First-principles data

compound  space group  case  theory  remark  vacancy–solute binding energy, positive for attraction [eV]
TiAl3  I4/mmm  vacancy-assisted Fe migration, Al-site substitutional–vacancy pair, vacancy also on the Al site  r2SCAN  not checked against measurements  0.07